First-principles data

| Compound | Space group | System | lab value | Method | Remark | Result |
|---|---|---|---|---|---|---|
| PtInSi2 | Cmce, no. 64 | - | - | r2SCAN | - | V/N 18 Å³ per atom |
| MgBeZrSiN4 | Pc, no. 7 | - | - | r2SCAN | - | V/N 11 Å³ per atom |
| perovskite BiInO3 (110) surface | Pna21, no. 33 | - | - | r2SCAN | - | γ_surf 0.8 J/m² |
| Ba3CS | C2/m | - | - | r2SCAN | the magnetic order is undecided | magnetization M 0.0 μ_B/atom |
| PdTiF6 (100) surface | Fm-3m, no. 225 | - | - | r2SCAN | - | γ_surf 0.3 J/m² |
| Y2MnBBi | Cmce, no. 64 | - | - | r²SCAN+rVV10 | - | density 7.09 g/cc; signed distance to the hull of all other phases (positive above) 147 meV atom⁻¹; cohesive energy 4.75 eV/atom; N(EF) 0.36 per eV per atom |
| ZnSbF6 | P-1, no. 2 | non-spin-polarized | - | r²SCAN+U+rVV10 | - | calculated E_gap 4.6 eV |
| CrCl | I4/mmm | (112) surface | - | r2SCAN | perhaps lowered by a distortion | γ_surf 0.1 J/m² |
| CuMg2InSe4 | I-4 | - | - | r²SCAN+rVV10 | - | magnetization M 0.0 μ_B/atom |
| V5GaSb2 | I4/mcm | double counting: fixed, bands: pbesol, kelvin: 600 | - | PBEsol+DMFT at 600 K with a fixed double counting, paramagnetic | - | PM-state E_gap (DMFT) 0.0 eV; DMFT mass enhancement 1.53; DMFT Sommerfeld coefficient Cel/T per formula unit 26.1 mJ/(mol K²); largest PM-state long-lived site magnetic moment along one axis calculated with DMFT 0.52 Bohr magnetons; maximum DMFT instantaneous local moment √⟨m_z²⟩ 2.08 Bohr magnetons |
| V2SiO4 | Fd-3m | - | - | r²SCAN linear response | - | θCW (linear response) -1934 K |
| ZrNbMoN5 | Cmc21, no. 36 | - | - | r2SCAN | - | density 5.50 g/cc; signed distance to the hull of all other phases (positive above) 66 meV atom⁻¹; cohesive energy 6.20 eV/atom |
| CuCdO2 | I41/a, no. 88 | - | - | r2SCAN | the magnetic order is undecided | magnetization M 0.0 μ_B/atom |
| Li4Cu3NiO7F | R3m, no. 160 | - | - | r²SCAN+U | - | E_form -1.4 eV/atom |
| ZrNbMn4 | R3m, no. 160 | - | - | r2SCAN | - | calculated E_gap 0.0 eV |
| Mg2Fe2Se5 | Pbcm | - | - | r²SCAN+rVV10 | - | highest magnetic moment on any atom 3.06 Bohr magnetons; saturation magnetic polarisation Js 0.00 T; Fermi-level spin polarization magnitude 0.00 %; FM stabilisation energy against the most favourable competing order -407 meV per magnetic atom |
| La2Ni2Te5 | Pbam | - | - | r²SCAN+rVV10 | - | magnetization M 0.0 μ_B/atom |
| Li8Mn3Si4O15 | C2, no. 5 | - | - | r²SCAN+U | - | highest magnetic moment on any atom 4.09 Bohr magnetons; saturation magnetic polarisation Js 0.00 T; FM stabilisation energy against the most favourable competing order -4 meV per magnetic atom |
| NaAgCuAuS2 | Cc | - | - | r2SCAN | - | magnetization M 0.0 μ_B/atom |
| Sc2TiAl | Fm-3m, no. 225 | - | - | r2SCAN | - | magnetization M 0.0 μ_B/atom |
| Nb3MnC | P4/nmm | - | - | r2SCAN | - | highest magnetic moment on any atom 3.40 Bohr magnetons; saturation magnetic polarisation Js 0.00 T; Fermi-level spin polarization magnitude 0.00 %; FM stabilisation energy against the most favourable competing order -52 meV per magnetic atom |
| Lu2RuO6 | Pbca, no. 61 | - | - | r2SCAN | - | V/N 12 Å³ per atom |
| GeS3 | P21/c | - | - | r²SCAN+rVV10 | - | magnetization M 0.0 μ_B/atom |
| Fe7Si | Pm-3, no. 200 | - | - | r2SCAN | - | magnetization M 2.2 μ_B/atom |
| Au2RuO5 | C2/m | - | - | r2SCAN | - | calculated direct band gap 0.59 eV |
| HoRh2 | Fd-3m, no. 227 | - | - | r2SCAN | - | shear modulus G 68 GPa; E 180 GPa |
| PtHg | C2/m, no. 12 | - | - | r2SCAN | - | K0 114 GPa |
| Bi2CuCoO6 | I4/m, no. 87 | - | - | r²SCAN+U+rVV10 | - | V/N 11 Å³ per atom |
| MnVI4 | Fdd2, no. 43 | - | - | r²SCAN+U+rVV10 | - | E_form -0.7 eV/atom |
| Na3Mg3Hf7TaN14 | R3 | - | - | r2SCAN | - | E_form -1.5 eV/atom |
| ordered In0.5Ga0.5Sb2 | Cm, no. 8 | non-spin-polarized | - | r²SCAN+rVV10 | - | E_form -0.1 eV/atom |
| WN2 | P-6m2, no. 187 | non-spin-polarized | WN2 (hexagonal): density 7700 kg/m³ | r2SCAN | - | density 12.32 g/cc; cohesive energy 6.21 eV/atom |